Computed values

Compound, Space group, Case, Functional, Remark, Result
clean θ-TaN(0001) slab terminated in Ta, -, "ordered monolayer of the thiol C18H38S (R-SH → RS* + ½ H2, R = octadecyl), molecular coverage 3.84 nm⁻², 2 per periodic cell", BEEF-vdW on rev-vdW-DF2 geometries, not checked against measurements, surface work function prior to functionalisation 5.25 eV
Ni2Al3, "P-3m1, #164", "lanthanum diffusion by exchange with a vacancy, replacing nickel, with a nickel-site vacancy as its partner", optB86b-vdW on r2SCAN geometries, the same calculation in r2SCAN missed its lab check; an upper bound, diffusion activation energy at constant vacancy concentration 1.87 eV
hydroxylated m-ZrO2(-111) at a bridging OH coverage of 4.5 nm⁻², -, "surface Zr atom (bonded to 7 O, and to O of the adsorbate; 1.7 Å below the adsorbate-free surface's top heavy atom) beside intact adsorbed Si(nPr)(OMe)3, surface concentration Γ = 0.75 nm⁻²", r2SCAN+rVV10, a bond of the surface opens, minimum Zr–O bond length 2.01 Å; longest Zr-O bond distance 2.43 Å; distance from surface Zr to the bonded O atom of the adsorbate 2.57 Å
a single Sb adatom at a B step (with a triangular microfacet) of Cu(111), -, -, transition-state theory on RPBE with r2SCAN+rVV10's prefactor, "the same calculation in r2SCAN+rVV10 missed its lab check on barriers; only a scale, as the barrier is under 3 kT", rate constant k(25 °C) per path for terrace hops 5e+11 s⁻¹; rate constant k(100 °C) per path for terrace hops 6.3e+11 s⁻¹; rate constant k(250 °C) per path for terrace hops 8.3e+11 s⁻¹; rate constant k(400 °C) per path for terrace hops 9.6e+11 s⁻¹
hexagonal germanium dioxide, -, "magnesium-for-germanium substitution, +1 charge state, S = 3/2, symmetry close to C2", PBEsol on HSE06 geometries, "a lower, rearranged state exists; the ground state is unsure", total germanium spin population -0.04 electrons; total magnesium spin population -0.01 electrons; total oxygen spin population 3.05 electrons
single Ru atom adsorbed on the Au(111) surface at a biaxial tensile strain of 3%, -, -, PBEsol, "the same calculation in r2SCAN+rVV10 missed its lab check on metal adatoms; the adatom is metastable, as it's lower once it enters or rearranges the surface", adatom binding energy relative to the free atom (negative = bound) -3.934 eV
amorphous In-Zn-O with In:Zn = 1:1, -, "O atom (bonded to 4 Zn at 1.90 to 2.36 Å), quenched sample no. 5, free of defects", HSE06 on r2SCAN geometries, such values missed their lab check; a learned potential made the glass, NQCC C_Q for ¹⁷O 2.49 MHz
polar orthorhombic Hf0.5Zr0.5O2 (space group 29) with a cation-site Ti fraction of 12.5%, -, "epitaxially strained to the (111) plane of the polar phase at 0% biaxial strain, in its own lowest-energy orientation, single Hf14Zr14Ti4O64 SQS", HSE06 on r2SCAN+rVV10 geometries, not checked against measurements, highest occupied state relative to that of the polar Pca2_1 film (anion alignment) 0.00 eV; conduction band minimum relative to that of the polar Pca21 film (aligned at the anions) 0.00 eV
silicon, -, "complex of carbon on a lattice site and carbon on a lattice site, total magnetic moment 1 μB for q = -1 and 0 μB for q = -2", r2SCAN, the pair isn't bound at some charges; such values missed their lab check, "Franck–Condon energy EFC in final charge state -1, from the ground-state geometry of initial charge state -2 0.08 eV; electron–phonon coupling strength (Huang–Rhys factor) in charge state -1, from the geometry of charge state -2 2.5; effective vibrational quantum ħΩ at charge -1 along the generalized coordinate Q between charge states -1 and -2 33 meV; Franck–Condon energy EFC in final charge state -2, from the ground-state geometry of initial charge state -1 0.09 eV; electron–phonon coupling strength (Huang–Rhys factor) in charge state -2, from the geometry of charge state -1 2.6; effective vibrational quantum ħΩ at charge -2 along the generalized coordinate Q between charge states -1 and -2 35 meV"
"H interstitial defect in amorphous InGaZnO4, cooling rate = 270 K/ps", -, "number of atoms: 168, sample index: 7, Fermi level: CBM, reference: ½H2", DD-PBE0, a learned potential made the glass; not checked against measurements; includes a lasting rearrangement of the glass, formation energy E_f at the most favorable site for OH with two neighboring trapped electrons at charge -1 -0.04 eV
amorphous-state HfOF2, -, "reaction Hf* + 4 F* + 2 NH3(g) → Hf vacancy + HfF4(NH3)2(g) at a top Hf atom (originally bonded to 6 F), 1.39 nm² surface cell", RPBE//r2SCAN+rVV10, not checked against measurements; one site of one small amorphous model, overall reaction energy per removed atom -0.48 eV
gaseous MnCp(CO)2(OH2), -, name: aquadicarbonyl(cyclopentadienyl)manganese, G0W0@ωB97X-D3(BJ)//ωB97X-D3(BJ), not checked against measurements, "binding energy of occupied level 7, counted from the highest, with levels of like energy grouped 13.4 eV; binding energy of occupied level 8, counted from the highest, with levels of like energy grouped 13.8 eV; binding energy of occupied level 9, counted from the highest, with levels of like energy grouped 13.9 eV; binding energy of occupied level 10, counted from the highest, with levels of like energy grouped 13.9 eV; binding energy of occupied level 11, counted from the highest, with levels of like energy grouped 14.6 eV; binding energy of occupied level 12, counted from the highest, with levels of like energy grouped 14.8 eV"
CH3 adsorbed on Ru(10-15) precovered with 1.2 dmpd per nm², -, "1.69 nm² cell, dmpd: 2,4-dimethylpentadienyl", rev-vdW-DF2, -, Bader charge on the adsorbate (net) -0.31 e; ΔΦ_ads -0.04 eV; maximum harmonic vibrational wavenumber of the adsorbate 2997 cm-1
entrance-channel complex of the gas-phase Hf(CH3)I3 + Al(CH3)3 → Hf(CH3)2I2 + Al(CH3)2I exchange reaction, -, spin multiplicity 1, ωB97X-D3(BJ), -, entropy change from the isolated reactants at 298 K and 1 bar -217.9 J/(mol K); r_Hf–Al (extra reactant–reactant bond) 2.63 Å; Hf-Al Mayer bond order (extra bond between the reactants) 0.27; r_Hf–C (extra reactant–reactant bond) 2.53 Å; Hf-C Mayer bond order (extra bond between the reactants) 0.48; r_C–Al (extra reactant–reactant bond) 2.03 Å
"initially bare rutile SnO2(110), after replacing 2.3 O per nm² by 2 Br each", -, 1.29 nm² cell, HSE06//r2SCAN+rVV10, sensitive to the slab's thickness, Ev of the slab's upper half relative to E_vac -7.87 eV; CBM of the slab's upper half vs. vacuum -5.50 eV
non-crystalline In–Ga–Zn oxide with [In]:[Ga]:[Zn] = 2:3:1, -, "O atom (bonded to 2 In and 1 Ga; 2.44 Å from the defect) at an O vacancy holding one H (charge -1; as H on metal; the missing O was bonded to 2 In, 1 Ga and 1 Zn; nearest metals In at 1.7 Å, Zn at 2.2 Å, Ga at 2.3 Å, In at 3.1 Å and Ga at 3.4 Å)", r2SCAN, "such values missed their lab check; a learned potential made the glass; it may ionize in a larger cell; metals trap two of the electrons, and in HSE06 such forms are almost never as stable as charge +1", NQCC C_Q for ¹⁷O 5.50 MHz; quadrupole asymmetry parameter η 0.68
"surface reaction SiH3Cl* → SiH3* + Cl* on NiSi (111), Ni/Si-terminated, carrying 6.9 Cl per nm² beforehand", -, surface cell area 1.16 nm², harmonic transition-state theory on r2SCAN+rVV10//rev-vdW-DF2, "the same calculation in rev-vdW-DF2 missed its lab check on clean surfaces' barriers; the surface itself rearranges; the layer rearranges into a higher form than its reference, and a lower one may exist; DFT didn't follow the whole path", "log10 of the rate constant of the forward reaction in s⁻¹ at 200 °C -3.7; log10 of the rate constant of the forward reaction in s⁻¹ at 300 °C -1.3; log10 of the rate constant of the forward reaction in s⁻¹ at 400 °C 0.3; log10 of the reactive sticking probability at 300 °C, assuming no blocking by the layer -13.8"
interstitial O defect in the near-interface region of a HfO2/SiO2/Si0.5Ge0.5(001) stack with the Si0.5Ge0.5 strained to match Si, -, "0.1 Å into the amorphous SiO2 from interface 1, the upper (001) face of Si0.5Ge0.5 against SiO2, bonded to 2 Si at charge 0, bonded to 2 Si at charge -2, Fermi level at the VBM of Si0.5Ge0.5, against O2 molecules", HSE06, one site in one model; the defect moves or rebonds away from this site; not converged with the cell's size; not checked against measurements, "ΔEf, charge state 0 -3.88 eV; ΔEf, charge state -1 -2.01 eV"
α-quartz SiO2, P3221, "Ge on Si's site next to interstitial Cu, charge +2, spin 1/2, about C1 symmetry, nucleus: Cu with 4 O at 1.88 to 2.24 Å, part of the defect and with the most spin", DD-PBE0 on HSE06 geometries, not checked against measurements, ⁶³Cu NQCC (eQV_zz/h) -91.3 MHz
Zn2SnO4 (P4122) with Ti on 12.5% of the Zn sites (3.1×10²¹ cm⁻³), -, "periodic array of neutral dopants, site beside 6 O, at the undoped r2SCAN lattice, no spin-orbit coupling", LAK on r2SCAN geometries, "not checked against measurements; dopant states pin the Fermi level, so the carrier count is an estimate; the valence band edge is ill-defined", "average energy of the third-lowest majority-spin Ti-d-derived state in the conduction band, referenced to the valence band maximum 4.30 eV; bottom of the third-lowest majority-spin Ti d level in the conduction band (above the valence band edge) 3.95 eV; top of the third-lowest majority-spin Ti d level in the conduction band (above the valence band edge) 4.60 eV; occupation of the third-lowest majority-spin Ti d level in the CB 1 %; share on Ti of the third-lowest majority-spin Ti d level in the conduction band 78 %"
β-Si3N4(0001) with 6.0 F and 6.0 NH per nm², -, "C atom (in C11H13Hf; bonded to H, 2 C and Hf; one of 10 alike) of reacted HfCp2Me2 (split into C11H13FHf (with F from the slab, with no bond to the surface) and CH3 (on Si)), coverage 0.67 per nm²", PBEsol ΔSCF on r2SCAN+rVV10 geometries, not checked against measurements; other products may be lower, "core-level C 1s binding-energy shift (relative to C bonded to H, 2 C and Hf in gaseous HfCp2Me2) -0.18 eV"
NH2N(ads) on Rh(100), -, -, rev-vdW-DF2, -, Bader charge on the adsorbate (net) -0.41 e; ΔΦ_ads at an area of 1.16 nm² per adsorbate -0.53 eV; maximum harmonic vibrational wavenumber of the adsorbate 3446 cm-1
Cl-passivated Ge(001)-(2×1), -, "reaction P(SiH3)3(g) + Cl* → P(SiH3)2* + SiH3Cl(g) (exchange with a surface group; the two bonds swap partners) at a surface Ge atom, 2.56 nm² surface cell", r2SCAN+rVV10, -, formed P-Ge bond length in the final state (FS) 2.29 Å
titanium aluminide, "P4/mmm, #123", "L1_0 structure, deformed only along the normal to (001), lattice in the plane held", RPBE, past the first instability in r2SCAN, true stress at 6% elongation 8.83 GPa; true stress at 9% elongation 12.4 GPa; true stress at 12% elongation 15.3 GPa; true stress at 15% elongation 17.7 GPa; true stress at 18% elongation 19.8 GPa; true stress at 21% elongation 21.6 GPa
polar Pca2₁ phase of Hf0.5Zr0.5O2 with 6.25 cat.% Lu and compensating vacancies on 1.56% of O sites, -, "(111)-oriented film at -2% epitaxial strain, biaxial, one Hf15Zr15Lu2O63 special quasirandom structure, uniform switching through the Pbcm phase, oxygen ions passing through the cation planes", r2SCAN+rVV10, -, mean displacement of the anion sublattice relative to the cation sublattice 0.680 Å; effective charge per anion over the polarisation reversal path -2.02 e
"SnS-type monolayer of SnGeS2 (Ge and S above, Sn and S below)", -, "diagonally polarized form, fully relaxed", r2SCAN+rVV10, not checked against measurements, total-energy difference E − E(polar) 84.10 meV per 4-atom cell
InAlP2 (P-4m2) with Sn on 12.5% of the In sites (1.4×10²¹ cm⁻³), -, "ordered alloy, periodic array of neutral dopants, at the undoped r2SCAN lattice, no spin-orbit coupling", LAK on r2SCAN geometries, not checked against measurements; its carriers are neither clearly free nor bound, mag. moment/dopant 0.81 μ_B; local spin moment m_Sn 0.13 μ_B; magnetic moment μNN on the neighbors of Sn 0.22 μ_B
amorphous In-Ga-Zn oxide (In:Ga:Zn = 1:3:2), -, "O atom (bonded to 2 In and 1 Ga at 1.84 to 2.25 Å), defect-free, quenched sample 8", HSE06 on r2SCAN geometries, such values missed their lab check; a learned potential made the glass, NQCC C_Q for ¹⁷O 5.42 MHz
"aluminum- and silicon-doped HfO2 in the nonpolar Pbcn o-phase (12.5% and 6.25% of cation sites, respectively) with a compensating oxygen deficiency of 3.12% of the O sites", -, "stress-free, Hf26Al4Si2O62 SQS supercell, one configuration", HSE06 on r2SCAN+rVV10 geometries, not checked against measurements, relative energy with respect to the ferroelectric Pca2_1 phase -56.6 meV per formula unit
SiO2/4H-SiC(11-20) structure after nitridation, -, C atom (bonded to 1 C at 1.65 Å and 3 Si at 1.91 to 1.95 Å; bonded to the added C; 5.5 Å into the 4H-SiC from the interface) at C on Si's site (charge 0; 6.8 Å into the 4H-SiC from the interface) in a stack, PBEsol ΔSCF on HSE06 geometries, atoms' shifts narrowly missed their lab check; one small model of the interface, "C 1s core-level shift (CLS) referenced to the average binding energy inside the 4H-SiC with the defect absent 0.62 eV; initial-state component of the C 1s binding-energy shift, referenced to the average peak position inside pristine 4H-SiC 0.72 eV; C 1s final-state shift with respect to the mean line in the interior of pristine 4H-SiC -0.10 eV"
"H2O, assisted by NH3, cleaving the Si-Si bond of SiHF-Si in water on an edge of a ten-atom silicon cluster capped with H modelling a (100) surface", -, "1 M etchant, 3 more waters treated explicitly, associative channel", B3LYP-D4/C-PCM, this method missed its lab check, free energy difference at 25 °C between the two points that fix the ωB97M-V barrier (upper minus lower) 40.9 kJ mol⁻¹
amorphous In-Ga oxide (In:Ga = 1:1), -, "O atom (bonded to 3 In at 2.10 to 2.18 Å), defect-free, quenched sample 7", r2SCAN, such values missed their lab check; a learned potential made the glass, NQCC C_Q for ¹⁷O 5.75 MHz; quadrupole asymmetry parameter η 0.73